non-crystalline Si$_3$N$_4$, one Ar atom, closest guest–host pair Ar···N at 2.51 Å, in one cell's bottleneck, bounded by a ring of 7 Si plus 7 N and centred 1.15 Å from the nearest atom of the glass without the guest by PBE0-D3(BJ) on r²SCAN+rVV10 geometries (remark: not checked against measurements; a learned potential made the glass; bonds of the glass change; a lower path may be missing) => permeation barrier (highest point on the lowest-barrier path through the glass, relative to the free gas) 7.00 eV, overall diffusion barrier along the optimal minimum-energy path (MEP) through the glass, referenced to the lowest-energy site 5.95 eV